Simulation summary

| Formula | Space group | Case | Functional | Result |
|---|---|---|---|---|
| VCr3Si8 | P4/mmm | - | r²SCAN | atomic volume 11.8 Å3/atom |
| Hf3BN5 | R-3c | - | r²SCAN | net magnetic moment μ 0.00 Bohr magnetons per atom |
| Na3Sr5Nb4V4O24 (0 0 1) surface | C2 | - | r²SCAN | specific surface energy 1.08 J/m² |
| ZnScMoS4 | Imma | - | r²SCAN | atomic volume 19.8 Å3/atom |
| Sn6Ge | P21 | - | r²SCAN | ΔH_f 0.03 eV atom⁻¹ |
| Ge2TeS6 | P2 | - | r2SCAN+rVV10 | net magnetic moment μ 0.00 Bohr magnetons per atom |
| La2NiO5 | Cm | - | r2SCAN+U | ΔH_f -2.69 eV atom⁻¹ |
| LiMnPt | P4/mmm | - | r²SCAN | atomic volume 14.4 Å3/atom |
| V2Cr3Si | P4/nmm | - | r²SCAN | largest atom-resolved magnetic moment 2.08 Bohr magnetons; saturation magnetic polarisation J_s 0.59 T; abs((N_↑ − N_↓)/(N_↑ + N_↓)) at E_F 77 % |
| Rb4NaGeO3(NH)(NH2) | P-1 | - | HSE06 | calculated energy band gap 3.26 eV |
| Mn3IrSi (2 1 0) surface | P213 | - | r²SCAN | specific surface energy 1.85 J/m² |
| orthorhombic iron ditelluride (2 1 0) surface | - | non-spin-polarized | r²SCAN | specific surface energy 1.04 J/m² |
| GaTiN | Pmmn | - | r²SCAN | calculated density 5.83 g/cm3; formation energy ΔE_cp relative to the most competing phases 54 meV atom⁻¹; cohesive energy E_c 5.35 eV atom⁻¹; DOS at the Fermi level 0.39 per eV per atom |
| SnRuTeO7 | P21/c | - | r2SCAN+rVV10 | largest atom-resolved magnetic moment 0.95 Bohr magnetons; saturation magnetic polarisation J_s 0.00 T; energy change from FM to the most stable non-FM ordering -171.7 meV per magnetic atom |
| YRuVO6 | P-1 | - | r²SCAN | largest atom-resolved magnetic moment 0.62 Bohr magnetons; saturation magnetic polarisation J_s 0.00 T; energy change from FM to the most stable non-FM ordering -49 meV per magnetic atom |
| BaTiHO2 | P63/mmc | non-spin-polarized | r²SCAN | calculated density 5.41 g/cm3; cohesive energy E_c 5.41 eV atom⁻¹; DOS at the Fermi level 0.392 per eV per atom |